Computed values

formula; symmetry; system; functional; computed band gap [eV]
indium selenide (In2Se5); Cc; under uniaxial strain of -1% in the [100] direction; HSE06+D3(BJ); 1.96